Calculated properties

compound & space group & system & theory & remark & κ_lat(200 K) [W m-1 K-1] & κ_lat(400 K) [W m-1 K-1] & κ_lat(600 K) [W m-1 K-1] \\
\hline
4H-CSi & P6₃mc & C-site vanadium, 4H polytype, quasi-cubic C site, neutral charge state with 3 unpaired electrons, V relaxed off-site into an interstitial–vacancy-like pair, defect concentration 1 × 10²⁰ cm⁻³, directionally averaged & HSE06 (partly with r2SCAN force constants) + T-matrix and Boltzmann transport & the same calculation in r2SCAN missed its lab check; leaves out scattering by the defect's spin or reorientation; from a small supercell, whose images affect the defect strongly & 313 & 133 & 91.3 \\
aluminum nitride (AlN) & - & Al-site Au (Au_Al), orientation-averaged, defect charge +1, spin moment 3 μB, concentration 1·10²⁰ cm⁻³, neglecting scattering by free electrons and holes & r2SCAN + T-matrix and Boltzmann transport & this method missed its lab check on dopants that give free carriers; the defect's scattering is probably a little low; leaves out scattering by the defect's spin or reorientation & 140 & 96.5 & 72.4 \\
magnesium oxide (MgO) & - & Mg-site Mn (Mn_Mg), 1×10^20 uncharged defects per cm³, each with 5 unpaired electrons & r2SCAN + T-matrix and Boltzmann transport & this method missed its lab check; leaves out scattering by the defect's spin or reorientation & 69.1 & 34.0 & 21.9 \\
cubic BP & - & B-site As (As_B), net charge +1, 1 unpaired e⁻, 1E20 defects/cc, free-carrier scattering omitted & r2SCAN + T-matrix and Boltzmann transport & this method missed its lab check on dopants that give free carriers; leaves out scattering by the defect's spin or reorientation & 221 & 114 & 83.3 \\
monoclinic Ga₂O₃ & - & O-site P (P_O), three-coordinate oxygen site (two Ga_tet neighbors), defect charge +1, P relaxed off-center, electron–phonon scattering not included, 1 × 10²⁰ defects per cm³, isotropic average & PBEsol (partly with r2SCAN force constants) + T-matrix and Boltzmann transport & the same calculation in r2SCAN missed its lab check on dopants that give free carriers; the defect's scattering is probably a little low & 20.4 & 10.3 & 7.03 \\
indium phosphide (InP) & - & In-site Fe (Fe_In), 1×10^20 uncharged defects per cm³, each with 5 unpaired electrons & r2SCAN + T-matrix and Boltzmann transport & this method missed its lab check; leaves out scattering by the defect's spin or reorientation & 51.5 & 27.6 & 17.9 \\
wurtzite BeO & - & Be-site Sb (Sb_Be), charge state +1, free-carrier scattering neglected, defect concentration 1 × 10²⁰ cm⁻³, directionally averaged & r2SCAN + T-matrix and Boltzmann transport & this method missed its lab check on dopants that give free carriers; the defect's scattering is probably a little low & 109 & 96.1 & 75.4 \\
zinc-blende GaAs & F-43m & Cl on As's site, charge +2, no free-carrier scattering, 1e20 defects/cm³ & HSE06 (partly with r2SCAN force constants) + T-matrix and Boltzmann transport & the same calculation in r2SCAN missed its lab check on dopants that give free carriers; the defect's scattering is probably a little low; rough, as a distortion around the defect is nearly unstable & 25.4 & 15.9 & 11.7 \\